First-principles data

HSE06 hybrid DFT predicts that Er substituting for Y in YSnF7 in P21 (1 in 4) has a calculated E_LUMO − E_HOMO of 7.270 eV, a cell spin magnetic moment of 3 μB and a largest on-site spin moment of 2.961 μB.

HSE06 hybrid DFT gives Si(As) in cesium zinc arsenide CsZnAs in C2/m (sublattice concentration 1/12) a calculated E_LUMO − E_HOMO of 0.000 eV.

HSE06 hybrid DFT predicts that Ba(Rb) in ordered Rb₀.₅K₀.₅CaSb in P4mm (sublattice concentration 1/4) has a calculated E_LUMO − E_HOMO of 0.000 eV.

GGA-PBEsol predicts that In(Co) (site 2 of 2) in cobalt pyroborate in P1̄ (sublattice concentration 1/8) has a calculated E_LUMO − E_HOMO of 0.039 eV.

PBE0 predicts that Si substituting for Ge in HfPtGe in Pnma (1 in 8) has a calculated E_LUMO − E_HOMO of 0.000 eV.

r²SCAN+rVV10 gives C substituting for N (next to 4 Sc and 2 Y) in YSc2N3 in Pmmn (2.78% C) (remark: doubtful: the moment doesn't fit the electron count, so bands are partly filled on this k-mesh) a calculated E_LUMO − E_HOMO of 0.000 eV.

HSE06 hybrid DFT gives As(Se) in Sc₂SSe₂ in Immm (4.17% As substitution) (remark: doubtful: the cells may be in different spin or electronic states, so their differences needn't come from the stated change) a calculated E_LUMO − E_HOMO of 0.000 eV.

GGA-PBEsol gives Si substituting for P in In2Ga2PAs3 in C2 (1 in 4) a calculated E_LUMO − E_HOMO of 0.000 eV.

vdW-DF3-opt2 gives Ba₂AgO₆I in R3̄ a calculated E_LUMO − E_HOMO of 0.189 eV.

r²SCAN+D3(BJ) predicts that Cr(Ge) in germanium disulfide in P4₂/nmc (sublattice concentration 1/8) has a calculated E_LUMO − E_HOMO of 0.057 eV.

HSE06 hybrid DFT predicts that Bi(Ge) (site 4 of 5) in tin germanide SnGe₅ in P6₃mc (sublattice concentration 1/40) has a calculated E_LUMO − E_HOMO of 0.000 eV.

SOGGA gives HfZrTiPdNi₃As₄ in P1 a calculated E_LUMO − E_HOMO of 0.000 eV.

HSE06+D3(BJ) gives Zn substituting for B (site 1 of 3) in AlBN2 in Imm2 (12.5% Zn) a calculated E_LUMO − E_HOMO of 0.000 eV.

DD-r²SCANH gives a Na-for-Sc substitution in Sc6WO12 in R-3, No. 148 (x_Na = 16.7%) a calculated E_LUMO − E_HOMO of 2.485 eV, a cell spin magnetic moment of 2 μB and a largest on-site spin moment of 0.675 μB.

revTPSS predicts that Pb(Sn) (site 1 of 5) in Sn₅Ge₂Si₅ in P1 (sublattice concentration 1/10) has a calculated E_LUMO − E_HOMO of 0.000 eV.

OFR2 predicts that wurtzite indium arsenide has a calculated E_LUMO − E_HOMO of 0.000 eV.

r2SCAN meta-GGA gives Zn substituting for Au in AuCuF6 in R-3 (1 in 4) a calculated E_LUMO − E_HOMO of 0.000 eV.

optB88-vdW gives v(Cd)[0] (site 2 of 2) in cadmium oxide in Pmmn (24-atom supercell) a calculated E_LUMO − E_HOMO of 0.000 eV.

r2SCAN meta-GGA predicts that Ir(Nb) in palmierite-type Ba₃Nb₂O₈ in R3̄m (sublattice concentration 1/4) has a calculated E_LUMO − E_HOMO of 1.249 eV.

HSE06 hybrid DFT gives Nb(Si) in chalcopyrite magnesium silicon phosphide in I4̄2d (sublattice concentration 1/10) a calculated E_LUMO − E_HOMO of 1.390 eV, a cell spin magnetic moment of 1 μB and a largest on-site spin moment of 0.688 μB.

TM gives a neutral Hg-on-Te antisite (site 3 of 6) in CdHg5Te6 in P3m1 (36-atom cell) a calculated E_LUMO − E_HOMO of 0.000 eV.

GGA-PBEsol gives Pb substituting for Sn in Sc3BSn in R-3m (1 in 7) a calculated E_LUMO − E_HOMO of 0.000 eV.

GGA-PBEsol gives Ti(Zn) in chalcopyrite zinc germanium arsenide (sublattice concentration 1/8) a calculated E_LUMO − E_HOMO of 0.000 eV.

DSH predicts that v(Ru)[0] in magnesium ruthenium hydride Mg₂RuH₆ in Fm3̄m (72-atom supercell) has a calculated E_LUMO − E_HOMO of 2.048 eV, a cell spin magnetic moment of 2 μB and a largest on-site spin moment of 0.137 μB.

HISS+SOC gives tetradymite-type Sb₂SeTe₂ in R3̄m a calculated E_LUMO − E_HOMO of 0.126 eV.

DFT-LDA gives v(B)[0] (next to 1 As and 3 P) in B₄P₃As in Amm2 (32-atom supercell) a calculated E_LUMO − E_HOMO of 0.000 eV.

rev-vdW-DF2 predicts that Cd(Ga) (site 1 of 2) in ordered In₀.₅Ga₀.₅Se in R3m (sublattice concentration 1/8) has a calculated E_LUMO − E_HOMO of 0.000 eV.

HISS predicts that Ag(Si) in zinc silicate in I4̄2d (sublattice concentration 1/8) has a calculated E_LUMO − E_HOMO of 2.685 eV, a cell spin magnetic moment of 3 μB and a largest on-site spin moment of 0.763 μB.

GGA-PBEsol gives v(Bi)[0] in Na-Mn-Bi compound NaMnBi in P4/nmm (24-atom supercell) (remark: doubtful: the moment doesn't fit the electron count, so bands are partly filled on this k-mesh) a calculated E_LUMO − E_HOMO of 0.000 eV.

HSE06 hybrid DFT gives In substituting for Sn (site 1 of 2) in MgZnSn2As4 in I-4 (1 in 10) a calculated E_LUMO − E_HOMO of 0.000 eV.

DD-r²SCANH predicts that BaCuO6I in P312 has a calculated E_LUMO − E_HOMO of 3.080 eV and a largest on-site spin moment of 1.113 μB.

GGA-PBEsol gives v(As)[0] (site 3 of 6) in indium gallium aluminum arsenide InGaAl₄As₆ in P3m1 (48-atom supercell) (remark: doubtful: the moment doesn't fit the electron count, so bands are partly filled on this k-mesh) a calculated E_LUMO − E_HOMO of 0.000 eV.